Computed values

Calculations on the (101̄0) surface plane of Zn₂Au₂MgBa (space group P3̄m1) (3.9 Å thin film) with HISS (remark: doubtful: it includes the strain energy of another functional's geometry) yield a surface energy per unit area of 0.95 J/m².
With DFT-PBEsol, we obtain for the (0 1 0) surface plane of FeCo (space group Cmme) (4.0 Å thin film) (remark: doubtful) a DOS near EF (about ±0.2 eV) of 0.944 states/eV per atom.
With DFT-PBEsol, we obtain for the V_Ge (q = 0) defect in Ti₆GeSi₂ (space group P31m) (54-atom cell, chemical potentials of the pure elements) a formation energy of 2.69 eV.
Calculations on the (0 1 0) surface plane of CoSc₂SiGe (space group C2/m) (7.8 Å thin film) with GAM (remark: doubtful: it includes the strain energy of another functional's geometry) yield a surface energy per unit area of 2.13 J/m².